Calculated properties

Calculations on an extra F atom in amorphous Ti42Si8N50 (in one cell, at the most stable site, with nearby atoms Ti 2.10, Ti 2.17, Ti 2.17, Ti 2.46 Å away, without zero-point energy) with PBEsol on rescaled r²SCAN geometries (remark: not checked against measurements; a most stable site has a host atom moved to another place, and a lower one may have been missed; a learned potential made the glass) yield a solution energy at the most stable site (per atom, from F2 gas) of -4.03 eV.

With RPBE, we obtain for an O vacancy near the interface of amorphous Al2O3 on bixbyite In2O3(001) (1.2 Å into the amorphous Al2O3 from interface 1, total charge 0, reaction: the O vacancy + H2 → 2 H on its cations) (remark: one path at one site in one model; an end point may not be fully relaxed; not checked against measurements) a reverse barrier of 0.86 eV.

With hybrid DFT (HSE06), we obtain for In,Ta-codoped polar orthorhombic ZrO₂ (Pca2₁) with 12.5% In and 12.5% Ta on the cation sites (stress-free, one quasi-random Zr24In4Ta4O64 cell) (remark: not checked against measurements) a calculated band gap (counting any defect levels) of 5.25 eV.

With CCSD(T)//ωB97X-D3(BJ), we obtain for the gas-phase ion-pair formation e⁻ + AsH2(OiPr) → AsH(OiPr)⁺ + H⁻ + e⁻ (remark: not checked against measurements) a thermochemical threshold energy at 0 K of 9.87 eV.

Calculations on the reaction O-H* + Hf(NEtMe)4 → O-Hf(NEtMe)3* + HNEtMe (first ligand exchange) on hydroxylated bixbyite In₂O₃(111) with 3.4 bridging OH/nm² (1.78 nm² cell) with r²SCAN+rVV10 yield a length of the new Hf-O bond in the product of 2.01 Å.

With r²SCAN+rVV10 with HSE06 band edges, we obtain for a Ta interstitial in aluminum antimonide (AlSb) in F4̄3m (remark: a lower state may be missing; such peaks were too low in GaN) an emission peak if radiative (hole capture at charge 0) of 0.94 eV.

Calculations on the gas-phase dissociation NHiPr⁺ (rearranged) → NiPr + H⁺ (parent molecule: isopropylaminyl radical) with ωB97M-V//ωB97X-D3(BJ) (remark: not checked against measurements) yield a dissociation energy at 0 K of 12.31 eV.

Calculations on an In atom (bonded to 6 O; 3.93 Å from the defect) at interstitial H (charge -1; as H on metal; nearest metals Ga at 1.6 Å, Zn at 1.8 Å, Zn at 2.9 Å, Zn at 3.2 Å and Zn at 3.3 Å) in non-crystalline InGaZnO₄ with HSE06 on r²SCAN geometries (remark: such values missed their lab check, which had only other elements; a learned potential made the glass; the structure isn't a minimum in HSE06; usually not the lowest form at this charge) yield a quadrupole coupling C_Q of ¹¹⁵In of 125 MHz.

With hybrid DFT (HSE06), we obtain for a Ti interstitial in cubic indium arsenide in F4̄3m (remark: a lower state may be missing; a charge may not be stable; unreliable, as a larger cell changes the relaxation energy greatly; this method missed its lab check on levels) a relaxation energy (hole capture at charge +2) of 0.28 eV and a mean phonon energy (hole capture at charge +2) of 23 meV.

Calculations on CH₃CH(CH₃)CH₃(ads) → CH₃C(CH₃)CH₃(ads) + H(ads) on the Ru(101̄5) surface with rev-vdW-DF2 (remark: not checked against measurements) yield a reaction energy (each species adsorbed separately) of -0.25 eV.

With ωB97M-V//r²SCAN+rVV10, we obtain for methoxo(methyl)bis(methylcyclopentadienyl)hafnium adsorbed on a full inhibitor layer of aniline (bound by aniline + OH* → C6H6N* + H2O; 4.2 per nm²) on amorphous HfO₂ with 6.7×10¹⁴ OH/cm² (1.19 nm² cell) (remark: not checked against measurements; one patch of a glass that a learned potential made) a molecular adsorption energy (negative if bound) of -0.94 eV.

Calculations on the reaction (CH3)3CNH* → (CH3)3CN* + H* on Si-terminated Mo5Si3(110) with RPBE//rev-vdW-DF2 (remark: not checked against measurements) yield a reaction energy (each species adsorbed separately) of -0.08 eV.

Calculations on an ordered monolayer of the phosphonic acid C18H39O3P (R-PO(OH)2 → RPO3H* + H*, R = octadecyl, H* on a surface anion) on bare (101)-oriented anatase TiO₂ substrate (3.45 molecules per nm², 2 per cell) with rev-vdW-DF2 (remark: this kind of calculation missed its lab check; such changes were mostly too negative) yield a change in work function on coating (the step in the vacuum level, with no band bending) of -1.32 eV.

With r²SCAN ΔSCF on r²SCAN+rVV10 geometries, we obtain for a Cl atom (bonded to Hf; accepting an H bond from O; one of 4 alike) of intact adsorbed HfCl4 on hydroxylated alpha-phase Al₂O₃ (0001) with 15.3 × 10¹⁴ bridging OH groups per cm² (coverage 0.73 per nm²) (remark: not checked against measurements) a core-level Cl 2p3/2 binding-energy shift (relative to Cl bonded to Hf in gaseous HfCl4) of -4.01 eV, an initial-state part of the Cl 2p3/2 shift (relative to Cl bonded to Hf in gaseous HfCl4) of -3.07 eV and a final-state (screening) part of the Cl 2p3/2 shift (relative to Cl bonded to Hf in gaseous HfCl4) of -0.94 eV.

With DFT (r2SCAN), we obtain for vacancy-mediated Ni diffusion in titanium nitride (TiN) in Fm3̄m (on N's site, paired with a vacancy of N, rich limits set by the pure elements or spontaneous vacancies, ignoring other compounds) (remark: this method missed its lab check; diffusion in real samples may be far faster) an activation energy of diffusion with equilibrium vacancies (Ti-rich) of 2.79 eV and an activation energy of diffusion with equilibrium vacancies (N-rich) of 5.00 eV.

With RPBE//rev-vdW-DF2, we obtain for the reaction Co(C₂H₅)Cl* + H* → CoCl* + C₂H₆* on the Al/Co-terminated CoAl(110) surface (remark: the program warned about an electronic state; only an estimate, as no saddle converged) an activation barrier from the separately adsorbed reactants of 0.17 eV.

With B3LYP-D4/C-PCM with 12 explicit outer waters, we obtain for WO₂(C₆H₅O₇)(OH)²⁻ (aq) (octahedral, singlet, ligand bound by 1 alcohol O and 2 carboxyl O, protonated at carboxyl O; ligand, in any protonation state: citrate) a mean bond length from W to the ligand's alcohol O of 1.957 Å, a mean bond length from W to the ligand's carboxyl O of 2.256 Å, a mean bond length from W to oxo of 1.750 Å, a mean bond length from W to hydroxide of 1.934 Å, a number of hydrogen bonds donated to the outer waters of 0.00 and a number of hydrogen bonds accepted from the outer waters of 10.

With RPBE//rev-vdW-DF2, we obtain for CH₂CHCHCHO* + O* -> CH₂CHCHCO* + OH* on Rh (111) an activation barrier from the separately adsorbed reactants of 1.42 eV.

With r²SCAN+rVV10, we obtain for the reaction C2F3O2* + H* → CHF3 + CO2* at a full inhibitor layer of CF3COOH (bound by CF3COOH + NH2* → C2O2F3* + NH3; 3.4 per nm²) on a-Si₃N₄ surface bearing 4.3 NH₂ groups and 4.3 NH groups per nm² (1.16 nm² cell) (remark: this method missed its lab check on layers' densities and losses; its edge-sharing tetrahedra may be unusually reactive; one patch of a glass that a learned potential made; the slab has a lower form) an activation barrier of 2.97 eV, a reaction energy (to the adsorbed products) of -0.32 eV, a reaction energy (to the separated products) of 0.17 eV and a desorption energy of the gaseous product of 0.49 eV.

Calculations on the gas-phase dissociation YMe2 → YMe + CH3 with CCSD(T)//ωB97X-D3(BJ) (remark: not checked against measurements) yield a bond dissociation energy at 0 K of 2.24 eV.

With r²SCAN+rVV10//rev-vdW-DF2, we obtain for the sublimation Al2(mmp)2Cl4(s) → Al2(mmp)2Cl4(g) (molecular crystal, space group P21/c, 2 formula units per primitive cell, hypothetical packing copied from the Ga analogue) (remark: the same calculation in rev-vdW-DF2 missed its lab check on differences between like compounds) a static sublimation energy (no vibrations) of 154.4 kJ/mol and a sublimation enthalpy at 298 K (estimated as the static energy minus 2RT) of 149.4 kJ/mol.

With hybrid DFT (HSE06), we obtain for Sb at the Zr position in baddeleyite (zirconia) (in its lowest form at each charge) (remark: not checked against measurements) a transition level above valence band (+1/-1) of 3.21 eV, a pressure coefficient of the transition level's height above the valence band (+1/-1) of 30 meV/GPa and a pressure coefficient of the transition level's depth below the conduction band (+1/-1) of -33 meV/GPa.

Calculations on the reaction AsH3(g) + CH3* → AsH2* + CH4(g) (exchange with a surface group; the molecule's H atom bonds to the surface group's C atom, and the rest of the molecule stays on the surface) at a surface Ga atom on otherwise clean GaAs(111)A-2×2 (a neighbouring As bears H, 1.66 nm² cell) with r²SCAN+rVV10 yield a Bader charge of the reacting Ga atom at the transition state of 0.87 e, a Bader charge of the reacting C atom at the transition state of -0.43 e, a Bader charge of the reacting As atom at the transition state of 0.29 e and a Bader charge of the reacting H atom at the transition state of 0.17 e.

Calculations on Ce-alloyed polar Pca2₁ HfO₂ with Ce on 25% of cation sites (stress-free, one quasi-random Hf24Ce8O64 cell, single domain, axis 1 the long one and 3 along the polarization as counted from fluorite) with hybrid DFT (HSE06) (remark: not checked against measurements) yield a piezoelectric constant e33 of -1.16 C/m², a piezoelectric constant e31 of -1.30 C/m², a piezoelectric constant e32 of -1.19 C/m², a piezoelectric constant e15 of -0.20 C/m² and a piezoelectric constant e24 of 0.58 C/m².